With MS0, we obtain for Sr$_{10}$N$_{4}$SeS$_{3}$ [#1] (under biaxial strain of -3% in the (010) plane, other dimensions fixed) a m$_{e}$* of 0.35 mₑ. With r2SCAN, we obtain for SbAs$_{3}$Te$_{6}$ [#11] (+3.6% isotropic strain within the (001) plane) a volume per atom of 33 A^3/atom. With PET-OMAD-S+D3(BJ) (machine-learned potential), we obtain for Zn$_{2}$HgS$_{2}$Se [#160] (remark: without LO-TO splitting) an ω$_{max}$(Γ) of 325 cm-1. Calculations on NbTa$_{5}$C$_{3}$ [#157] with HSE06 yield a N(E) within ~0.2 eV of E$_{F}$ of 0.213 states/eV per atom. Calculations on Ru3Co2 [I4/mmm] (+1.2% uniaxial strain along [001]) with r2SCAN (remark: doubtful: it relaxed to a cell whose proportions differ from the given one's by over 8%) yield a volume per atom of 13 A^3/atom. Calculations on Ir$_{2}$FeCr [#47] (+3% isotropic strain within the (001) plane) with MACE-MPA-0 (machine-learned potential) yield a volume per atom of 14 A^3/atom. Calculations on Ga2Sn4BiAs [Aem2] with HSE06 yield a theoretical VBM–CBM gap of 0.0 eV. With PBEsol, we obtain for Cu$_{4}$ZrHf$_{3}$ [#123] a volume per atom of 16 A^3/atom. With LAK, we obtain for AlTaN [#129] an E$_{f}$ of -0.6 eV/atom. Calculations on Cu$_{4}$Ni$_{8}$Nb$_{3}$Ta [#42] (under 5 GPa pressure) with r2SCAN yield a volume per atom of 12 A^3/atom. With r2SCAN, we obtain for SrMg5Se6 [C2/m] an E$_{f}$ of -1.6 eV/atom. With r2SCAN, we obtain for BiY$_{2}$O$_{2}$ [#139] (uniaxial strain ε = +1.2% along [100]) a lattice parameter c of 13.47 angstrom, a mass density of 6.871 g/cm^3, an average nearest-neighbor distance of 2.486 angstrom, a shortest O nearest-neighbour distance of 2.217 angstrom, a d$_{max}$ from O to its first coordination shell of 2.236 angstrom and an average Poisson strain of -0.470 %. Experiment gives unstrained BiY2O2 (ThCr2Si2 type, I4/mmm) a = 3.872, c = 13.235 Å (polycrystal, nominal O content x = 1.4, reductive, powder XRD Rietveld). Calculations on Mn2Ir [C2/m] with r2SCAN yield a volume per atom of 12 A^3/atom. With r2SCAN, we obtain for MnCaF$_{6}$ [#12] (remark: doubtful) a m$_{e}$* of 2.86 mₑ. Calculations on Ca4Cu2S5O [C2/m] with HSE06 (remark: doubtful) yield a theoretical VBM–CBM gap of 0.3 eV. Calculations on SrN$_{6}$ [#11] (uniaxial strain ε = +1.5% along [100]) with r2SCAN yield a median optical transition energy of 6.170 eV, an energy relative to the unstrained structure of 0.585 meV/atom and an axial stress under uniaxial loading (tensile positive) of 1.016 GPa. Calculations on Ga$_{3}$N$_{2}$P [#36] with r2SCAN yield a hole effective mass m$_{h}$* harmonically averaged over directions of 0.401 mₑ. Calculations on W$_{2}$ZrHfC$_{4}$ [#10] with HISS yield a volume per atom of 11 A^3/atom. Calculations on C$_{3}$H$_{5}$N$_{9}$ [#2] (+3% isotropic strain within the (001) plane) with HSEsol yield a theoretical VBM–CBM gap of 4.6 eV. Calculations on CuSiP$_{2}$ [#46] with MACE-MPA-0 (machine-learned potential) yield an E$_{f}$ of -0.1 eV/atom. With Stillinger-Weber (force field), we obtain for Zn$_{3}$CdSe$_{3}$Te [#46] a shear sound speed (polycrystalline) of 2.360 km s⁻¹ and a θ$_{D}$^el of 267.0 K. Calculations on Al$_{6}$Cu$_{3}$Pt [#156] (-1.2% isotropic strain within the (0001) plane) with PBEsol yield a N(E) within ~0.2 eV of E$_{F}$ of 0.280 states/eV per atom, an energy relative to the unstrained structure of 3.775 meV/atom and a mean in-plane stress σ$_{∥}$ (positive = tensile) of -3.330 GPa. Calculations on scandium tribromide [#176] with PBEsol yield a mass density of 3.613 g/cm^3, an average nearest-neighbor distance of 2.656 angstrom, a unit-cell edge length a of 9.306 angstrom, a lattice parameter c of 3.489 angstrom and a mean distance d$_{avg}$ of the 9 nearest atoms from the Sc site of 3.002 angstrom. Measurements on ScBr3 (R-3) find a density of 3.91 g/cm³ (293 K). With PBEsol+D3(BJ), we obtain for Bi$_{2}$MgO$_{4}$ [#12] a hole effective mass m$_{h}$* harmonically averaged over directions of 0.952 mₑ.